Calculated properties

[ωB97X-D3(BJ)] gaseous MoO2Cl(OEt)⁺, doublet, cation of: chloro(ethoxo)dioxomolybdenum (remark: the ion is at best metastable): spin population (Hirshfeld) of the chlorine atom = 0.00, OEt Hirshfeld spin population = 0.96
[ωB97X-D3(BJ)] gaseous SiFClBr, name: bromochlorofluorosilyl radical: spin population (Hirshfeld) of the chlorine atom = 0.12, spin population (Hirshfeld) of the bromine atom = 0.14
[ωB97X-D3(BJ)] gaseous CH2ClI⁻, doublet, in loosely held pieces, anion of: chloroiodomethane: spin population (Hirshfeld) of the chlorine atom = 0.17, spin population (Hirshfeld) of the iodine atom = 0.00
[ωB97X-D3(BJ)] gaseous MoO2Cl(OiPr)⁺, doublet, cation of: chloro(isopropoxo)dioxomolybdenum (remark: the ion is at best metastable): spin population (Hirshfeld) of the chlorine atom = 0.00, Hirshfeld spin on the isopropoxo ligand = 0.96